Calculated properties

## Hf5MnRh4 [P4/mmm], (110) surface, 4.5 Å film
r2SCAN results
remark: doubtful
γ_surf: 1.64 J/m^2

## Hf4NO [P-1, No. 2], neutral Hf monovacancy (V_Hf) (next to 1 N and 2 O), supercell of 36 atoms
r2SCAN results
mean outward displacement of first-shell atoms from the defect site: 0.050 Å
largest displacement of a host atom: 0.113 Å

## Pt5Al3 [Pbam], Ni substituting for Al (next to 2 Al and 10 Pt), 1 in 12
MS1 results
remark: doubtful: the average over energy may be far from the value at the Fermi level itself, and can even change the other way
density of states within about 0.4 eV of the Fermi energy: 0.354 states/eV per atom

## W4SnS10 [Cm], sheet, 2 layers
HISS results
remark: doubtful
IP: 5.89 eV

## CdHg3Te4 [R3m]
HSE06 results
theoretical ε(lowest unoccupied) − ε(highest occupied): 0.194 eV

## Pd2AuZn6 [P-62m, No. 189], neutral antisite Pd on the Zn sublattice (Pd_Zn) (12-fold site), supercell of 27 atoms
WC results
density of states within about 0.4 eV of the Fermi energy: 0.319 states/eV per atom

## Cs2PtCl2Br2 [Pmm2, No. 25], neutral Cl monovacancy (V_Cl), supercell of 28 atoms
r2SCAN+D3(BJ)-ATM results
total spin magnetic moment of the cell: 1 μB
highest spin magnetic moment among all atomic sites: 0.510 μB

## BaTaNb3O6 [I4/mmm]
r2SCAN results
volume per atom: 13.1 A^3/atom

## LaPd4Sn6 [I-42m], (001) surface, 5.0 Å film
HSE06 results
remark: doubtful
density of states within about 0.2 eV of the Fermi energy: 0.391 states/eV per atom

## (110)-oriented Hf2MoPd surface [P4/mmm, No. 123], 9.3-Å-thick slab
PET-OMat-S (machine-learned potential) results
γ_surf: 1.87 J/m^2

## ZnB2C8N8 [P-3m1]
HSE06+D3 results
theoretical band gap E_g: 7.40 eV

## (101)-oriented Ti5AlSb2 surface [I4/mcm, No. 140], 11.5-Å-thick slab
vdW-DF-cx results
vacuum work function: 3.53 eV

## Mo6GaSi [Pm-3], Al substituting for Si, 1 in 4
PBEsol results
substitution energy E_sub: 0.55 eV

## In3GaPAs3 [P1], neutral As vacancy (next to 4 In), 32-atom cell
HSE06 results
theoretical maximum gap around the Fermi energy: 0.959 eV
theoretical ε(lowest unoccupied) − ε(highest occupied): 0.000 eV

## (010)-oriented SrCuInSe3 surface [P21/m, No. 11], 10.1-Å-thick slab
r2SCAN results
electron affinity (EA): 3.81 eV

## YUO4 [I41/amd, No. 141]
r2SCAN results
highest spin magnetic moment among all atomic sites: 1.095 μB